DFT results

Mg2Cd3S2Se3 (Cm) by DFT-PBEsol => lowest zone-centre optic mode frequency (negative when imaginary) 36.29 1/cm
SnGeSTe (Pm), two-dimensional crystal, 1L by DFT (LDA) (remark: doubtful) => ionisation energy 4.52 eV
MgHf3ZrN5 (Cm) by DFT-r2SCAN => ρ_calc 10.53 g/cm3, mean NN distance 2.214 Å, lattice constant a 10.06 Å, lattice parameter b 4.487 Å, lattice constant c 7.116 Å, β angle of the conventional unit cell 134.9 deg
SrAuAs (P6_3/mmc), neutral As vacancy (VAs), 24-atom cell, chemical potentials of the pure elements by MS-PBEl (remark: doubtful: it includes the strain energy of another functional's geometry) => formation energy 2.58 eV